1. Zn4Ta2O9(0001) surface (space group #165), against: CdTe: band alignment (HSE06, as a correction to r²SCAN+rVV10) ΔEc relative to CdTe (HSE06, most stable surface) 1.90 eV, hybrid-functional (HSE06) hole barrier ΔEv from CdTe for the most stable surface 1.28 eV, HSE06 min(CBO, VBO) vs. CdTe 1.28 eV
2. LiMg2(OH)2F3 (space group P3m1), (0001) surface, against: CdTe: band alignment (HSE06, as a correction to r²SCAN+rVV10) ΔEc relative to CdTe (HSE06, most stable surface) 4.25 eV, hybrid-functional (HSE06) hole barrier ΔEv from CdTe for the most stable surface 0.10 eV, HSE06 min(CBO, VBO) vs. CdTe 0.10 eV
3. BaSnF6(11-20) surface (space group #148), against: CdTe: band alignment (HSE06, as a correction to r²SCAN+rVV10) ΔEc relative to CdTe (HSE06, most stable surface) 0.54 eV, hybrid-functional (HSE06) hole barrier ΔEv from CdTe for the most stable surface 5.46 eV, HSE06 min(CBO, VBO) vs. CdTe 0.54 eV
4. K2Ba3Hf2O5ClF5(001) surface (space group #129), against: CdTe: band alignment (HSE06, as a correction to r²SCAN+rVV10) ΔEc relative to CdTe (HSE06, most stable surface) 3.41 eV, hybrid-functional (HSE06) hole barrier ΔEv from CdTe for the most stable surface 0.14 eV, HSE06 min(CBO, VBO) vs. CdTe 0.14 eV
5. wurtzite BeSe(10-10) surface, against: CdTe: band alignment (HSE06, as a correction to r²SCAN+rVV10) ΔEc relative to CdTe (HSE06, most stable surface) 1.90 eV, hybrid-functional (HSE06) hole barrier ΔEv from CdTe for the most stable surface 0.64 eV, HSE06 min(CBO, VBO) vs. CdTe 0.64 eV
6. Mg10ZnO10(OH)F (space group R3m), (0001) surface, against: CdTe: band alignment (HSE06, as a correction to r²SCAN+rVV10) (remark: from the mean of two unlike faces) ΔEc relative to CdTe (HSE06, most stable surface) 0.37 eV, hybrid-functional (HSE06) hole barrier ΔEv from CdTe for the most stable surface 2.49 eV, HSE06 min(CBO, VBO) vs. CdTe 0.37 eV